First-principles data

- GeH2ClI in Pna21: rVV10 theoretical VBM–CBM gap 2.86 eV
- Nb4Mo8IrRh3 in Cm, +3% biaxial strain in the (001) plane: BLYP average DOS within approximately ±0.4 eV of the Fermi level 1.158 states/eV per atom
- Ag5Li3 in P4/mmm, -1% biaxial strain in the (110) plane: r2SCAN strain component in the direction normal to (110) 1.010 %
- BaLaS2F in P4/nmm: PBEsol mean atomic volume 25.1 Å³ per atom
- In2GaAlP4 in P3m1: PBEsol Hill shear modulus 37.76 GPa, VRH-averaged elastic modulus E 96.89 GPa, elastic constant C11 127.7 GPa, elastic constant C12 51.28 GPa, elastic constant C13 39.07 GPa
- CoB (cobalt monoboride) in P-6m2, on the lattice of RuB: r2SCAN theoretical VBM–CBM gap 0.00 eV [experimental value: unstrained CoB (Pnma): band gap = 0 eV (a metal, no gap)]
- Fr2Pd2Br3Cl3 in R-3m: PBEsol (remark: doubtful: a missing or small moment may come from starting with too little spin, or none) average DOS within approximately ±0.2 eV of the Fermi level 0.262 states/eV per atom
- NbWIrCu in Pmm2: HSEsol average DOS within approximately ±0.2 eV of the Fermi level 0.471 states/eV per atom, avg. Fermi velocity v_F 5.395 10⁵ m/s
- CsKNa2Mg4P4 in I4mm: HSE06 theoretical VBM–CBM gap 1.89 eV
- Ta5Cr4 in I4/mmm, -2% biaxial strain in the (110) plane: r2SCAN (remark: doubtful) strain energy E_s 12.15 meV per atom
- YPt2Pb in P63/mmc: r2SCAN+rVV10 (remark: doubtful: it includes the strain energy of another functional's geometry) E_form -0.88 eV per atom
- KAg3CdC6N6 in P312, +1.5% biaxial strain in the (0001) plane, other dimensions held: r2SCAN mean nearest-neighbour distance 1.492 Å, d_min(N–first shell) 1.166 Å, longest center-to-vertex distance in the N coordination polyhedron 1.166 Å
- Y3PdIn5 in P-62m: MACE-MPA-0 (machine-learned potential) bulk elastic modulus 61 GPa
- Au2ZnSiS3Se in Cm: r2SCAN CBM effective mass 0.42 mₑ
- SrMg5Sn2O in Cm: MACE-MPA-0 (machine-learned potential) E_form -0.67 eV per atom
- Ca2Rh in I4/mcm: r2SCAN average DOS within approximately ±0.2 eV of the Fermi level 0.551 states/eV per atom, ΔE relative to Fm-3m -102.0 meV per atom
- C6H4N2Se in P21/c, at 3 GPa: SOGGA11 theoretical direct band gap 3.260 eV
- MnB4 (manganese tetraboride) in Pnnm, +3% biaxial strain in the (100) plane: PBEsol+DMFT theoretical VBM–CBM gap 0.00 eV
- InSb5Te9 in P3m1: BEEF-vdW E_form -0.14 eV per atom
- BaCaHf2O6 in Fm-3m: MS1 mean atomic volume 14.0 Å³ per atom
- Ti6CoAu in I4/mmm: SevenNet-l3i5 (machine-learned potential) (remark: doubtful: it relaxed to a cell whose proportions differ from the given one's by over 8%) Hill shear modulus 23.97 GPa, VRH-averaged elastic modulus E 67.54 GPa, elastic constant C11 181.7 GPa, elastic constant C12 90.07 GPa, elastic constant C13 111.9 GPa, elastic constant C33 131.6 GPa
- hcp Ru in P63/mmc, -1.5% uniaxial strain along [11-20]: HSE06 average DOS within approximately ±0.2 eV of the Fermi level 0.591 states/eV per atom, avg. Fermi velocity v_F 9.138 10⁵ m/s
- CBrN in Pmmn: LDA (remark: doubtful: it relaxed to a cell whose proportions differ from the given one's by over 8%) mean atomic volume 19.9 Å³ per atom
- Sc2MnCuGa4 in Amm2: PBEsol+SOC average DOS within approximately ±0.2 eV of the Fermi level 0.569 states/eV per atom, largest local spin magnetic moment μ_spin 2.419 μ_B, maximum absolute local orbital moment 0.027 μ_B